Simulation summary

lone Ni adatom at a step of Al(100) whose edge runs along a close-packed row
functional: r²SCAN+rVV10
remark: this method missed its lab check on metal adatoms; the adatom is metastable, as it's lower once it enters or rearranges the surface
ΔE_ads at the bottom of the step, from the free atom (negative for exothermic adsorption): -5.102 eV

single Ni adatom at a type-A step edge (square microfacet) of Ag(111)
functional: RPBE
remark: the same calculation in r2SCAN+rVV10 missed its lab check on metal adatoms; functionals disagree on its spin
ΔE_ads at the bottom of the step, from the free atom (negative for exothermic adsorption): -2.718 eV